Simulation summary

With LDA on r²SCAN+rVV10 geometries, we obtain for an unsupported (112) nanosheet comprising 8 cationic layers of t-ZrO2 (P42/nmc) (indexing cell 3.6 Å × 3.6 Å × 5.2 Å, HCl uptake of 1 per 37 Å² per side) (remark: not checked against measurements) a parent bulk phase energy with the monoclinic (P21/c) bulk set to zero of 54.7 meV per cation.
With PBEsol on r²SCAN+rVV10 geometries, we obtain for a free-standing (101) film of 8 cation layers cut from polar orthorhombic (Pca21) HfO2 (polar axis c, with 2 × (OH⁻ added on the positive face and H⁺ added on the negative face) per 36 Å² cell) (remark: not checked against measurements) a parent bulk phase energy with the monoclinic (P21/c) bulk set to zero of 60.0 meV per cation.